compound & symmetry & lab value & theory & result \\
\hline
tetragonal Pb7 Pd1 & I4/m, #87 & - & r2SCAN & density ρ 11.06 g/cm3; E_hull (compound itself excluded from the hull) 13 meV per atom; atomization energy per atom 3.06 eV/atom; total density of states (TDOS) at E_F 0.47 per eV per atom \\
Co3Fe6Ge3O16 & Cm & - & r²SCAN+U & density ρ 5.48 g/cm3; E_hull (compound itself excluded from the hull) 38 meV per atom \\
orthorhombic InCl (indium monochloride) & Pnma, #62 & InCl (P213): density = 4.19 g/cm³ (yellow form), cohesive energy = 2.95 eV per atom & PBE & density ρ 3.98 g/cm3; E_hull (compound itself excluded from the hull) -23 meV per atom; atomization energy per atom 2.74 eV/atom \\
tetragonal Ag2 Eu1 Na1 Te4 & I4mm, #107 & - & r²SCAN+rVV10 & cell volume per atom 27.2 Å³/atom \\
tetragonal Ca9 Sb2 Si3 & I-4m2, #119 & - & HSE06 & calculated minimum direct energy gap 1.28 eV \\
tetragonal Cl4 Hg1 Li2 & I-4, #82 & - & HSE06 & calculated energy band gap 4.34 eV \\
monoclinic Ag1 Bi1 Li2 O4 & C2/m, #12 & - & r2SCAN & cell volume per atom 13.7 Å³/atom \\
Mg2Be3F10 & Pmm2 & - & PBE & calculated energy band gap 7.07 eV \\